Simulation summary

## baddeleyite (ZrO2), substitutional Cd on the Zr site, total magnetic moment 1 μB for q = -1 and 0 μB for q = -2
DD-r2SCAN results
remark: one charge is never the lowest (negative U); the carrier changes its orbital on the way; the host also self-traps holes; from an extrapolated curve; such barriers missed their lab check, and real ones can be far lower
classical capture barrier from the configuration-coordinate curves (hole capture at charge -2): 0.03 eV

## m-HfO2, substitutional Sn on the Hf site adjacent to interstitial H, μ_tot(q = 0) = 1 μB, μ_tot(q = -1) = 0 μB, q = 0 in a metastable atomic configuration
DD-r2SCAN results
remark: one charge is never the lowest (negative U); it has rearranged away from the named sites; one vibration describes it poorly; such barriers missed their lab check, and real ones can be far lower
classical capture barrier from the configuration-coordinate curves (electron capture at charge 0): 0.51 eV
Marcus capture barrier (electron capture at charge 0): 0.34 eV